{"compound": "SnO", "space_group": "Cmce", "method": "rev-vdW-DF2", "mass per unit volume [g/cm³]": 6.16, "E_hull (compound itself excluded from the hull) [meV/atom]": 120, "measured": "SnO (tetragonal, PbO (red) type, P4/nmm): density 6.4 g/cm³ (X-ray)"}
{"compound": "monoclinic NiPt3Si4 (012)", "space_group": "#11", "system": "ISPIN = 1", "method": "r2SCAN meta-GGA", "work function [eV]": 4.96}
{"compound": "tetragonal ordered In0.25Ga0.25Al0.5Sb", "space_group": "#82", "method": "r2SCAN+rVV10", "G [GPa]": 30, "E [GPa]": 76}
{"compound": "rhombohedral SrPa2B2O8", "space_group": "#166", "method": "r2SCAN+rVV10, with PBEsol+U's ε∞", "maximum zone-center phonon frequency with LO-TO splitting [cm-1]": 1013}
{"compound": "orthorhombic lithium disilicate (Li2Si2O5)", "space_group": "#37", "method": "r2SCAN meta-GGA", "mass per unit volume [g/cm³]": 2.46, "cohesive energy [eV/atom]": 5.80, "measured": "density 2.454 g/cm³ (orthorhombic)"}
{"compound": "rhombohedral Rh3Ir2Al5", "space_group": "#166", "method": "r2SCAN meta-GGA", "mean atomic volume [Å3/atom]": 13.3}
{"compound": "tetragonal Ta2W3Sn2", "space_group": "#139", "method": "r2SCAN meta-GGA", "mean atomic volume [Å3/atom]": 19.5}
{"compound": "trirutile zinc tantalate", "method": "r2SCAN meta-GGA", "mass per unit volume [g/cm³]": 8.42, "E_hull (compound itself excluded from the hull) [meV/atom]": 7, "cohesive energy [eV/atom]": 6.61}